DFT results

formula  space group  theory  remark  calculated band gap [eV]  observed
CoIr3  I4/mmm  r²SCAN  -  0.00  -
zircon-type yttrium arsenate  I41/amd  HSE  -  6.15  -
beta-potassium chromate  -  HSE  -  4.52  -
MgHgSe2  Pmn21  DD-r2SCANH with spin-orbit coupling  -  1.60  -
SnSbTe3  P21/m  vdW-DF-cx  -  0.00  -
magnesium germanium phosphide (MgGeP2)  I-42d  DD-RSH-CAM with spin-orbit coupling  -  2.22  MgGeP2 (sphalerite, F-43m): band gap = 2.0 eV
(C4H4N2)(C2I2)  P-1  HSE  -  3.38  -
Bi2Ge2S5  P-3m1  HSE  -  1.06  -
MgZrO3  R-3  DD-RSH-CAM with spin-orbit coupling  -  7.74  -
Ti6CrRh5  Cmmm  r²SCAN  -  0.00  -
Tb2MgTiO6  P21/c  r2SCANh  4f levels left out  4.73  -
CuZn2GaTe4  I-42m  an optimally tuned hybrid with spin-orbit coupling  -  1.80  -